{"formula": "HfSnGeSiO8", "sg": "Imm2", "xc": "GGA-PBEsol", "remark": "doubtful: the cell and its end members may not have kept one structure", "E_mix (ref. HfSn₂SiO₈ and HfGe₂SiO₈, both Immm) [meV per atom]": 6.604}